RPBE//r2SCAN+rVV10 gives the reaction Mo(CO)6 → Mo(CO)5* + CO* (with further changes of bonds) on clean TiSi<sub>2</sub>(001) with the C54 structure (A = 1.57 nm² per cell) (remark: not checked against measurements; other bonds change too; the slab has a lower form) an E(adsorbed products) − E(separated reactants) of -0.89 eV.
r2SCAN predicts that an O atom (bonded to 1 In, 1 Ga and 1 Zn; to 2 In, 1 Ga and 1 Zn without the defect; 2.84 Å from the defect) at an O vacancy holding two H (charge 0; as two H on metals; the missing O was bonded to 2 Ga and 1 Zn; nearest metals Zn at 1.8 Å, Ga at 2.0 Å, Ga at 2.2 Å, In at 3.6 Å and Zn at 3.7 Å) in amorphous InGaZnO4 (cooled at 270 K/ps) (remark: not checked against measurements; a learned potential made the glass; includes a lasting rearrangement of the glass; with the core hole its sign may differ) has an initial-state ΔBE(O 1s) vs. the O mean in the defect-free film of -0.18 eV and an O 1s BE shift (initial state only, same atom, defective minus pristine) of -0.89 eV.
r2SCAN+rVV10 gives a ferroelectric Pca2_1 Hf<sub>0.5</sub>Zr<sub>0.5</sub>O<sub>2</sub>(001) film sandwiched between W(110) electrodes under short-circuit conditions (8 cation planes thick, ordered alloy, bcc W strained to fit the film, abrupt single-domain model, polarization counted from cubic fluorite, with 1/2 O added for each outermost cation at its top interface, polarized away from the top interface, at the interface that the polarization points away from) (remark: not checked against measurements) a number of contacts from film Zr to electrode W, normalized by interface area of 12.6 per nm², a shortest Zr(film)–W(electrode) distance of 3.14 Å and a mean contact distance d(Zr_film–W_electrode) of 3.58 Å.
HSE06-D3//r2SCAN+rVV10 gives CoCp2 adsorbed on amorphous Si3N4 with 4.3 NH2 and 4.3 NH per nm² (molecular adsorbate, areal density 0.86 nm⁻²) (remark: not checked against measurements; one small patch, and a learned potential made the glass; the surface is metastable, as it has a lower form) an E<sub>ad</sub> (negative values indicate attraction to the surface) of -0.78 eV.
r2SCAN predicts that an O atom (bonded to 1 Ga and 3 Zn; 2.98 Å from the defect) at interstitial H (charge -1; as H on metal; nearest metals Zn at 1.7 Å, In at 2.0 Å, Zn at 2.4 Å, Ga at 3.2 Å and In at 3.2 Å) in amorphous In-Ga-Zn-O (In:Ga:Zn = 4:2:3) (remark: such values missed their lab check; a learned potential made the glass; usually not the lowest form at this charge) has a ¹⁷O C_Q of -1.50 MHz and an EFG asymmetry parameter η of 0.69.
r2SCAN predicts that brittle cleavage parallel to the (01-12) crystallographic plane of Be (P6<sub>3</sub>/mmc) (cut across the 0.44 Å interlayer gap) has a cohesive stress at a rigid separation of 1.4 Å of 12.1 GPa, a cohesive stress at a rigid separation of 1.9 Å of 5.62 GPa, a cohesive stress at a rigid separation of 2.6 Å of 2.65 GPa and a cohesive stress at a rigid separation of 3.6 Å of 0.90 GPa.
ωB97M-V//r2SCAN+rVV10 gives the reaction C2H2(g) → C2H2* (addition to dangling bonds; one C atom bonds to the bare site) at a bare Si atom at a step's edge on otherwise hydrogen-covered (000-1) face of 4H-SiC with bilayer steps (with an H-terminated Si neighbour, 2.62 nm² supercell) (remark: not checked against measurements) a binding energy before reaction (negative if bound) of -0.25 eV and an E<sub>rxn</sub> (product vs. separated reactants) of -1.23 eV.
harmonic transition-state theory on RPBE//rev-vdW-DF2 predicts that CH<sub>3</sub>CO* → CH<sub>2</sub>CO* + H* on Co(0001) has a log10 k<sub>f</sub>(200 °C) in s⁻¹ of 4.6, a log10 k<sub>f</sub>(300 °C) in s⁻¹ of 6.0, a log10 k<sub>f</sub>(400 °C) in s⁻¹ of 7.0 and a 300 °C reverse rate constant per site at unit coverages, log10(k/s⁻¹) of 8.4.
r2SCAN + Boltzmann transport with electron-phonon scattering predicts that Zr3O (R-3c) (remark: this method missed its lab check) has a ρ<sub>a</sub>(295 K), phonon-limited of 80.1 micro-ohm cm, a phonon-limited electrical resistivity along c at 295 K of 35.4 micro-ohm cm, a resistivity due to phonon scattering at T = 295 K (1/σ<sub>avg</sub>, with σ averaged over directions) of 56.3 micro-ohm cm and an electron mean free path λ at 295 K, from the ρλ product and the phonon-limited resistivity of 6.09 nm.
BEEF-vdW on rev-vdW-DF2 geometries gives an ordered monolayer of the alcohol C12H26O (R-OH → RO* + H*, R = dodecyl, H* on a surface anion) on bare (101) surface of anatase TiO<sub>2</sub> (remark: not checked against measurements; a small difference, which magnifies errors; at one density or more, protons moved, so the layer isn't quite the equation's product) an energy change per molecule added on taking the packing density from 2.58 to 3.45 per nm² (negative if energy is released) of -1.7 eV and an energy change per molecule added on taking the packing density from 3.45 to 5.17 per nm² (negative if energy is released) of -1.0 eV.
HSE06 gives zinc-doped ZrO<sub>2</sub> in the polar Pca2_1 phase, Zn on 3.12% of cation sites with compensating V_O on 1.56% of O sites (fully relaxed, single Zr<sub>31</sub>ZnO<sub>63</sub> SQS) (remark: not checked against measurements) a unit-cell dimension a of 5.263 Å, a cell parameter b of 5.056 Å and a c-axis length of 5.094 Å.
PBE0-D3(BJ)//ωB97X-D3(BJ) predicts that the gas-phase ion-pair formation e⁻ + HfF4(thf) → HfF4⁻ + THF⁺ + e⁻ (thf: tetrahydrofuran) (remark: not checked against measurements) has a thermodynamic threshold (T = 0 K) of 9.60 eV.
ωB97X-D3(BJ) predicts that gaseous InCl2(PH3) (name: dichloro(phosphine)indium) has a zero point energy (ZPE) of 0.782 eV, a lowest vibrational frequency in the harmonic approximation of 40 cm^-1 and a max. harmonic vib. freq. of 2537 cm^-1.
harmonic transition-state theory on optB88-vdW//rev-vdW-DF2 predicts that the reaction SiF(CH3)2* → Si(CH3)2* + F* on W(110) (remark: the same calculation in rev-vdW-DF2 missed its lab check on barriers) has a log10 k<sub>f</sub>(200 °C) in s⁻¹ of 8.1, a log10 k<sub>f</sub>(300 °C) in s⁻¹ of 9.0, a log10 k<sub>f</sub>(400 °C) in s⁻¹ of 9.6 and a 300 °C reverse rate constant per site at unit coverages, log10(k/s⁻¹) of 9.4.
ωB97M-V//ωB97X-D3(BJ) predicts that the reaction SiF(SH)(g) + e⁻ → SiF(g) + SH⁻(g) (remark: not checked against measurements) has a thermodynamic threshold (T = 0 K) of 1.54 eV.
LAK on r2SCAN geometries gives an H atom (of a hydroxyl; nearest O at 0.975 and 2.09 Å; its O has Ga at 1.98 Å (which has 4 O), Zn at 2.07 Å (5 O), Zn at 2.10 Å (4 O)) at interstitial H (charge -1; as a hydroxyl; nearest metals Ga at 2.4 Å, Zn at 2.5 Å, Zn at 2.6 Å, Zn at 2.7 Å and Ga at 2.9 Å) in amorphous In-Ga-Zn-O (In:Ga:Zn = 1:3:6) (remark: such values missed their lab check, which had only other elements; a learned potential made the glass; metals trap two of the electrons, and in HSE06 such forms are almost never as stable as charge +1; includes a lasting rearrangement of the glass) a C_Q (e²qQ/h) of ²H of 0.270 MHz and an EFG asymmetry parameter η of 0.05.
one-shot HSE06 on r2SCAN+rVV10 orbitals and geometries gives a free-standing (-111) film of 3 cation layers cut from monoclinic (P21/c) HfO2 (bare) (remark: not checked against measurements) a surface energy (mean of both faces) of 1.13 J m-2 and an E<sub>rel</sub> (reference: bulk monoclinic P21/c) of 513.2 meV per cation.
r2SCAN gives fluorine trapped by the cobalt vacancy in CoSi (P2<sub>1</sub>3) (F coordinated by 1 Si) (remark: not checked against measurements) a binding energy of interstitial fluorine to the vacancy excluding ZPE (positive for attraction) of 2.90 eV and an interstitial F–vacancy binding energy including zero-point energy (positive = attractive) of 2.92 eV.
r2SCAN gives the fcc Ir(111) / 4 atomic planes of rock-salt TaC(001) / fcc Ir(111) junction (listed from the bottom up, matched at 15:10:15 surface cells, strained by up to 2.4%, each crystal's close-packed rows turned from the last one's by 4° then 4°, the two leads aligned) (remark: this method missed its lab check; an idealized interface) an adhesion energy W<sub>ad</sub> between the bottom Ir and the TaC film of 2.89 J m-2 and an adhesion energy between the TaC and the upper Ir of 2.65 J m-2.
PBEsol predicts that Ru_2 on H-terminated Ge(100)-(2×1), one H per dimer atom (lowest-energy structure found, surface reactions included) (remark: the same calculation in r2SCAN+rVV10 missed its lab check; may include a change of the surface itself; it reacts with the surface, and a lower structure may well be missing) has a −E<sub>form</sub> per atom of the adsorbed cluster, relative to isolated adatoms (positive = stable) of 0.17 eV, an energy per atom relative to the bulk metal of 1.97 eV and a cohesive energy per atom of the adsorbed cluster, including its bonding to the surface, vs. free atoms (positive = bound) of 5.80 eV.
rev-vdW-DF2 predicts that an ordered monolayer of the thiol C6H5F9S (R-SH → RS* + ½ H2, R = 1H,1H,2H,2H-perfluorohexyl) on pristine Ag(111) (packing density 2.32 molecules/nm², 1 per supercell) (remark: this kind of calculation missed its lab check; without the metal adatoms that real thiolates bind; such changes were mostly too negative) has an overlayer-induced change in work function ΔW of 0.24 eV.
ωB97M-V/SMD//B3LYP-D4 gives the aqueous cleavage of the Si-O bond of Si(CH2Cl)(OH)2-OSiH3 (a cluster model of a low-k film or a silane's monolayer) by HF with H3O⁺ (3 additional explicit water molecules, 1 M preassociated etchant, associative pathway) (remark: this method missed its lab check) a relative electronic energy of intermediate 3 (adduct, separated reactants as zero) of -40.9 kJ/mol and an electronic energy of the product complex relative to the isolated reactants of -53.6 kJ/mol.
PBEsol gives the band of the bend of GeH bonded to Ge and Si (the higher in wavenumber of 2 such; one mode per cell) at the reacting site after the step GeH3* → GeH* + H2(g) (at the two atoms of one dimer (Ge-GeH3 and Ge-H)) on otherwise H-terminated Si(001)-2×1 (in-plane cell area of 2.4 nm²) (remark: the product may have lower forms) a harmonic wavenumber of 606 cm^-1.
r2SCAN-D4/SMD//B3LYP-D4 with 12 explicit outer waters gives the acid dissociation [Fe(C<sub>6</sub>H<sub>5</sub>N<sub>3</sub>)(H<sub>2</sub>O)<sub>5</sub>]²⁺ ⇌ [Fe(C<sub>6</sub>H<sub>4</sub>N<sub>3</sub>)(H<sub>2</sub>O)<sub>5</sub>]⁺ + H⁺ in water (ligand, in any protonation state: benzotriazole) (remark: the same calculation in ωB97M-V/SMD missed its lab check; the method's mean absolute error on like measurements is 2.6 log units) a pKa value at 25 °C of 2.1.
HSE06 gives the point defect C<sub>i</sub> in cubic Sc<sub>2</sub>O<sub>3</sub> (Ia-3) (lowest-energy structure on the migration pathway) (remark: a rival form or path lies close; not checked against measurements) a minimum eigenvalue of the elastic dipole tensor P(q = +4), electron chemical potential at the VBM (positive for a defect that expands the host) of 15.5 eV, a middle principal elastic dipole moment at charge +4, Fermi level at VBM (sign convention: positive expands the crystal) of 20.7 eV and a highest elastic dipole principal value for the defect with charge +4, Fermi level at the top of the valence band (expansion positive) of 22.9 eV.
HSE06 predicts that a-Ga-Zn-O (Ga:Zn = 5:1) containing an O_i defect (at a site where it rests at charge 0 as a peroxide ion, with O bonded to Ga at 1.87 Å, and O bonded to Ga at 1.87 Å, Ga at 2.11 Å, Fermi level at the conduction band minimum, against ½O2) (remark: a learned potential made the glass; not checked against measurements, and a related check on crystals missed; one site in one model) has a formation energy in charge state 0 of 1.37 eV.
RPBE//rev-vdW-DF2 predicts that *N<sub>2</sub>H<sub>4</sub> → *NH<sub>2</sub>NH + *H on the N/Ti-terminated TiN(100) facet (remark: not checked against measurements) has a surface reaction energy ΔE, each adsorbate in its own cell of 0.30 eV.
r2SCAN on r2SCAN+rVV10 geometries gives intact adsorbed B2H6 on Mo(110)-(2×1)-O (θ = 1/2, 3-fold hollow sites) (coverage = 0.89/nm2) (remark: at best metastable, as a reacted form is lower) an adsorbate-modified work function of 4.68 eV.
r2SCAN+rVV10 predicts that the band of the Sn-F stretch of F bonded to Sn (6 modes per cell) on fluorinated rutile SnO2(110), with 4.7 terminal F and 4.7 bridging F per nm² (1.3 nm² cell) (remark: not checked against measurements) has an infrared intensity per cell for polarization perpendicular to the surface of 150 km/mol.
r2SCAN on r2SCAN+rVV10 geometries predicts that the reaction P-O + NH3 → P-NH2 + H-O of one molecule with one P-O bond in borophosphosilicate glass with three B and two P to 14 Si (modelled as Si28B6P4O75) (at one 1.58 Å bond picked as typical, with the attacked P bonded to 4 O, and the leaving O to 1 B and 1 P at an angle of 140° to the bond) (remark: barely checked against measurements; the glass is a bond-switching model; other bonds change too; probably about 0.2 eV too low, to judge by coupled cluster on molecules) has a TS energy (relative to the isolated molecule and bare glass) of 1.91 eV.
ωB97M-V//ωB97X-D3(BJ) gives gaseous CH3NHC(CH2)CHC(CH3)NCH3 (remark: not checked against measurements) an AEA of 1.28 eV.
RPBE//rev-vdW-DF2 gives the reaction MoO(OH)* → MoO* + OH* on Mo/Si-terminated tetragonal MoSi2(110) (remark: this method puts whole depositions too far uphill) a surface reaction energy ΔE, each adsorbate in its own cell of 1.20 eV.